Simulation summary

HSE06 predicts that Cs2ScI5 (space group P4/mmm) has an energy of formation of -1.66 eV/atom. LDA gives CaSiCl6 (space group Fm-3m) (remark: doubtful) a hole mass (harmonic mean over directions) of 1.518 m_e. r2SCAN gives PoSe3 (space group Im-3m) (+1.5% biaxial strain in the (001) plane) a density of states within about 0.2 eV of the Fermi level of 0.583 states/eV per atom, a mean Fermi velocity of 12.38 10⁵ m/s and a mean in-plane stress, positive in tension of 1.844 GPa. PET-OMat-S (machine-learned potential) predicts that Ge6SSe4Te (space group P3m1) has a shear modulus (Hill average) of 19.32 GPa, a Young's modulus (Hill average) of 48.62 GPa, an elastic constant C11 of 78.17 GPa, an elastic constant C12 of 23.87 GPa, an elastic constant C13 of 24.70 GPa and an elastic constant C33 of 31.28 GPa. r2SCAN gives In2AlN3 (space group P3m1) (+0.5% uniaxial strain along [0001]) a volume of 13.9 Å³/atom. GAM gives Hf5ZrMnMg5 (space group Imm2) (same cell size and shape as Hf5ZrMnZn5) a density of states within about 0.4 eV of the Fermi level of 0.530 states/eV per atom. HSE06 predicts that Sr2CdPBi (space group Cmc2_1) (remark: doubtful: it includes the strain energy of another functional's geometry) has an energy of formation of -0.88 eV/atom. vdW-DF-cx predicts that cubic BaNbO3 (at 3 GPa) has a density of states within about 0.2 eV of the Fermi level of 0.241 states/eV per atom. r2SCAN predicts that Ir4Mg3Si (space group I4/mmm) has an elastic constant C33 of 292.0 GPa, an elastic constant C44 of 106.1 GPa, a Poisson's ratio (Hill average) of 0.265, a longitudinal speed of sound in a polycrystal of 5.073 km/s, a transverse speed of sound in a polycrystal of 2.869 km/s and an elastic Debye temperature of 394.2 K. PBEsol gives MnFe14Al (space group Cmmm) (uniaxial strain ∥ [001]: +1%) a net moment of 1.89 μB/atom. SevenNet-l3i5 (machine-learned potential) gives Hf5FeZn4 (space group P4/mmm) (remark: doubtful: it relaxed to a cell whose proportions differ from the given one's by over 8%) an elastic constant C11 of 174.8 GPa, an elastic constant C12 of 112.8 GPa, an elastic constant C13 of 121.3 GPa, an elastic constant C33 of 144.2 GPa and an elastic constant C44 of -8.61 GPa. PBEsol gives K2HgSnS4 (space group C2) an energy of formation of -0.75 eV/atom. MACE-MPA-0 (machine-learned potential) gives MgRu2P (space group Cmcm) (remark: without LO-TO splitting) a top optical phonon of 448 cm-1. r2SCAN+D3(BJ) gives Xe (space group P63/mmc) (at 4 GPa) a theoretical band gap of 7.32 eV. In the lab, Xe (solid) at ambient pressure shows a band gap of 9.28 eV (ionization to conduction band bottom). PBEsol gives CoPt2Ge4 (space group C2/m) a density of states within about 0.2 eV of the Fermi level of 0.326 states/eV per atom. TASK predicts that NbPt4SSe9 (space group P3m1) has a theoretical band gap of 0.00 eV.